DFT results

crystal & space group & case & method & remark & result \\
\hline
YNb2V4Sn6 & C222 & - & PET-OMAD-S (machine-learned potential) & - & volume 19.0 Å³ per atom \\
TiCoNiAl & P4mm & - & DFT (PBEsol) & - & volume 12.3 Å³ per atom \\
antiperovskite La$_3$InN & Pm$\bar{3}$m, no. 221 & - & DFT (PBEsol) & - & formation energy -0.94 eV per atom \\
WMoSi4 & P4/mmm & (110) surface, 4.6 Å film & DFT (PBE) & - & computed band gap 0.00 eV \\
BiSbTe$_3$ & R3m, no. 160 & atomically thin sheet, number of layers: 2 & DFT-LDA & doubtful & ionization potential 5.05 eV \\
NiCuAl$_5$ & R3m, no. 160 & zinc substituting for aluminum ($\mathrm{Zn_{Al}}$) (site 3 of 5), 1/20 substitution & r²SCAN+SOC & - & density of states within about 0.4 eV of the Fermi level 0.358 states/eV per atom \\
ordered In$_{0.5}$Al$_{0.5}$P$_{0.5}$As$_{0.5}$ (11$\bar{2}$0) & R3m, no. 160 & slab thickness = 6.2 Å & hybrid DFT (HSE06) & - & computed smallest direct gap 1.120 eV \\
Pd3PtTe4 & P-3m1 & (10-10) surface, 10.8 Å film & DFT-LDA & - & work function 4.95 eV \\